Calculated properties

At the DFT-r2SCAN level, Sr2AgSn5 (I4mm) shows a Re(ε) at 633 nm of -5.4 and an Im(ε) at 633 nm of 20.
At the DFT-r2SCAN level, Rh3NiLa2Sb4 (P-4m2, No. 115) shows a Re(ε) at 633 nm of 2.2 and an Im(ε) at 633 nm of 13.